First-principles data

With r²SCAN+rVV10, we obtain for one CH4 molecule in a-SiO2 after densification (passing through a ring of 8 Si and 8 O at one periodic cell's bottleneck, centred 1.65 Å from the nearest atom of the undisturbed structure, closest contact 1.94 Å between H of the gas and O of the glass) (remark: not checked against measurements; the glass is a bond-switching model) a permeation activation energy E_P (maximum along the most favorable pathway through the glass, measured from the free gas) of 2.49 eV, a diffusion energy barrier ΔE_diff (top of the easiest pathway through the glass, with the lowest-energy site as zero) of 2.64 eV and a zero-point vibrational energy correction to the permeation barrier height of 0.18 eV.
Calculations on one H2O molecule in a-SiO2 with OH:Si = 1:6 (Si36O75H6 cell) (passing through a ring of 7 Si and 7 O at one periodic cell's bottleneck, centred 2.04 Å from the nearest atom of the undisturbed structure, closest contact 1.97 Å between H of the gas and O of the glass) with r²SCAN+rVV10 (remark: not checked against measurements; the glass is a bond-switching model) yield a permeation activation energy E_P (maximum along the most favorable pathway through the glass, measured from the free gas) of 0.08 eV, a diffusion energy barrier ΔE_diff (top of the easiest pathway through the glass, with the lowest-energy site as zero) of 0.87 eV and a zero-point vibrational energy correction to the permeation barrier height of 0.10 eV.